r²SCAN predicts that hexagonal molybdenum manganese gallium carbide MoMnGaC (space group P63mc, no. 186) has a formation energy from the elements of -0.1 eV per atom.
r²SCAN predicts that MgHf2S3 (space group R3m) has a magnetization M of 0.0 μB per atom.
r²SCAN predicts that monoclinic strontium mercury fluoride SrHgF4 (space group C2/c, no. 15) has a formation energy from the elements of -2.9 eV per atom.
HSE gives hexagonal lithium strontium copper antimonide LiSr2CuSb2 (space group P-6m2, no. 187) a computed min. direct gap of 1.40 eV.
r²SCAN predicts that Pt3In2Al (space group P6/mmm) has a volumetric mass density of 11.87 g/cm^3, a signed distance to the hull of all other phases (positive above) of 151 meV per atom, a cohesive energy (E_coh) of 4.87 eV per atom and a total DOS at the Fermi energy of 0.21 per eV per atom.
the Bethe-Salpeter equation (on r2SCAN's bands) predicts that SrNbO2N (space group I4cm) has a BSE-calculated electron–hole binding energy of the lowest-lying spin-singlet exciton of 0.200 eV.
GGA-PBEsol predicts that hexagonal Th-Cu-Sn compound ThCuSn (space group P-6m2, no. 187) has a volumetric mass density of 9.97 g/cm^3 and a total DOS at the Fermi energy of 0.68 per eV per atom.
r2SCAN+U gives double perovskite NiMnIn2O6 a minimum splitting between the top two valence bands near the VBM of 0.00 eV, an effective hole mass m_h* along the direction of smallest mass of 1.00 m0, a maximum eigenvalue of the hole effective-mass tensor of 11.05 m0, a splitting between the top two valence bands at the VBM of 0.16 eV, a magnitude of the exchange splitting of the conduction band edge of 0.48 eV and an energy separation between the VBM and the opposite-spin valence band edge of 0.64 eV.